Within r²SCAN, YScCuIn (F-43m, cubic) is found to have a mean Bader charge on yttrium atoms of 1.53 e, a mean Bader charge on scandium atoms of 1.45 e, a mean Bader charge on copper atoms of -1.21 e and a mean Bader charge on indium atoms of -1.77 e.